SevenNet-0 (machine-learned potential) gives TiNiSi (space group P-62m) an E_f of -0.86 eV/atom. HSE06 hybrid DFT gives TaRhNiZn (space group I-4m2) (remark: doubtful: it includes the strain energy of another functional's geometry) an E_f of -0.50 eV/atom. GGA-PBEsol predicts that Ag3O4 (space group P2_1/c) (remark: doubtful: two programs disagree under PBEsol) has an E_f of -0.12 eV/atom. r2SCAN+rVV10 predicts that Al2Se3 (space group Cmc2_1) has an E_f of -0.98 eV/atom. As measured, Al2Se3 (phase not stated) has a formation enthalpy of -542.7 kJ/mol (298 K).